Calculated properties

With r2SCAN on HSE06 geometries, we obtain for Zr-site Pb in baddeleyite (zirconium dioxide) (charge -1, spin 1/2, about C1 symmetry, nucleus: O with 2 Zr at 2.00 to 2.10 Å and 1 Pb at 2.19 Å, 2.19 Å from the atom with the most spin) (remark: this charge is never the stable one; in a test radical the isotropic part was over 25% off the all-electron value) an isotropic ¹⁷O hyperfine coupling a of -61.5 MHz and an axial ¹⁷O hyperfine coupling b (A∥ = a + 2b) of -14.7 MHz.
Calculations on the complex formed by O-site S and Hf-site Si in m-hafnia (charge +1, spin 1/2, on the O site with 4 Hf at a mean 2.20 Å, about C1 symmetry, nucleus: O with 3 Hf at 2.04 to 2.14 Å, 5.04 Å from the atom with the most spin) with r2SCAN on HSE06 geometries (remark: this charge is never the stable one; in a test radical the isotropic part was over 25% off the all-electron value) yield an isotropic ¹⁷O hyperfine coupling a of -4.78 MHz and an axial ¹⁷O hyperfine coupling b (A∥ = a + 2b) of -3.71 MHz.